Simulation summary

TiReSe<sub>4</sub> (P-6m2, No. 187) by r2SCAN+rVV10 (remark: doubtful: it includes the strain energy of another functional's geometry) → ΔH<sub>f</sub> -0.7 eV atom⁻¹
hawleyite (cadmium sulfide), [111] axis strained uniaxially by +1.5% by revPBE+D3 → strain-induced change in total energy 1.139 meV/atom, applied uniaxial stress (σ > 0 for tension) 0.956 GPa
Ga3P2Sb (I-4m2) by DFT-PBE → Debye temperature (elastic) 340.4 K
fcc nickel by DFT-PBEsol → Debye temperature (elastic) 513.0 K; vs experimental value: Debye temperature 450 K (low-temperature value)
Zn<sub>2</sub>Sn<sub>3</sub>O<sub>8</sub> (C2/m, No. 12) by PBE+D3(BJ) (remark: doubtful) → harmonic mean of the directional hole effective masses 5.056 m₀
WMoS<sub>3</sub>Se (P3m1, No. 156), +1.5% (0001) biaxial strain by GLLB-SC → computed minimum direct band gap 1.703 eV
Sc<sub>2</sub>Cd<sub>3</sub>SnO<sub>8</sub> (Cm, No. 8), [001] axis strained uniaxially by +1% by revTPSS → computed minimum direct band gap 1.247 eV
CuSn3O4 (P4mm), at 6 GPa by r2SCAN+rVV10 → relative change in volume ΔV/V<sub>0</sub> -10.69 %